Task: estimate the r²SCAN ΔSCF on r²SCAN+rVV10 geometries result for a C atom (bonded to 3 H and C; one of 6 alike) of intact adsorbed SiH2(NHtBu)2 on bare monoclinic HfO2(-111) (coverage 0.76 per nm²) (remark: not checked against measurements; at best metastable, as a reacted form is lower).
Answer: core-level C 1s binding-energy shift (relative to C bonded to 3 H and C in gaseous SiH2(NHtBu)2) -0.22 eV, initial-state part of the C 1s shift (relative to C bonded to 3 H and C in gaseous SiH2(NHtBu)2) 0.76 eV and final-state (screening) part of the C 1s shift (relative to C bonded to 3 H and C in gaseous SiH2(NHtBu)2) -0.98 eV

Task: estimate the PBEsol ΔSCF on r²SCAN+rVV10 geometries result for a C atom (bonded to O and 2 C; one of 2 alike) of intact adsorbed acetylacetone (enol) on dehydrated amorphous SiO$_{2}$ surface exposing strained silicon atoms and bearing 1.4 free OH groups per square nanometer (surface concentration Γ = 0.69 nm⁻²) (remark: not checked against measurements; one small patch, and a learned potential made the glass; the surface is metastable, as it has a lower form; at best metastable, as a reacted form is lower; less sure, as electrons probably drifted into a level that the hole pulls down).
Answer: C 1s BE shift vs. C bound to O and 2 C in Hacac vapor, r(C–O) 1.25 Å, r(C–C) 1.43–1.50 Å 0.86 eV